Task: estimate the r2SCAN meta-GGA result for tetragonal AsB2P in P-4m2 (4 + 4 superlattice).
Answer: onset of strong absorption (10 per μm) 3.625 eV, reflectance at 589 nm 27.36 %, refractive index at 589 nm 3.193, extinction coefficient at 589 nm 0.002, refractive index at 193 nm 3.320 and extinction coefficient at 193 nm 4.332

Q: What does r2SCAN meta-GGA give for rhombohedral CNRb in R3m?
A: The onset of strong absorption (10 per μm) is 6.437 eV, the reflectance at 589 nm is 5.488 %, the refractive index at 589 nm is 1.612, the extinction coefficient at 589 nm is 0.000, the refractive index at 193 nm is 2.172 and the extinction coefficient at 193 nm is 0.126.

Q: What does HSEsol give for YSeS in Pmmn (2 + 2 superlattice)?
A: The onset of strong absorption (10 per μm) is 3.608 eV, the reflectance at 589 nm is 21.82 %, the refractive index at 589 nm is 2.752, the extinction coefficient at 589 nm is 0.040, the refractive index at 193 nm is 2.350 and the extinction coefficient at 193 nm is 1.747.

Task: estimate the DFT (PBEsol) result for monoclinic Ge2HfO8Ti in P2/c (2 + 2 superlattice).
Answer: onset of strong absorption (10 per μm) 2.790 eV, reflectance at 589 nm 19.38 %, refractive index at 589 nm 2.573, extinction coefficient at 589 nm 0.000, refractive index at 193 nm 2.247 and extinction coefficient at 193 nm 1.280

Q: What does mTASK give for rhombohedral CCsN in R3m?
A: The onset of strong absorption (10 per μm) is 8.091 eV, the reflectance at 589 nm is 3.925 %, the refractive index at 589 nm is 1.494, the extinction coefficient at 589 nm is 0.000, the refractive index at 193 nm is 1.631 and the extinction coefficient at 193 nm is 0.000.

Q: What does GW (G0W0 from HSE06) give for tetragonal Al2LaO6Y in P4/mmm (2 + 2 superlattice) (remark: doubtful: the result may have an error that comes from the set-up or the analysis)?
A: The onset of strong absorption (10 per μm) is 6.714 eV, the refractive index at 193 nm is 2.529 and the extinction coefficient at 193 nm is 0.028.

Task: estimate the DFT (PBEsol) result for T-YTaO4 in I41/a.
Answer: onset of strong absorption (10 per μm) 4.765 eV, reflectance at 589 nm 15.68 %, refractive index at 589 nm 2.311, extinction coefficient at 589 nm 0.000, refractive index at 193 nm 2.654 and extinction coefficient at 193 nm 0.911

Q: What does HSE03 give for ZnCdC2N4 in R-3m (1 + 1 superlattice)?
A: The onset of strong absorption (10 per μm) is 4.995 eV, the reflectance at 589 nm is 12.93 %, the refractive index at 589 nm is 2.123, the extinction coefficient at 589 nm is 0.000, the refractive index at 193 nm is 2.082 and the extinction coefficient at 193 nm is 1.186.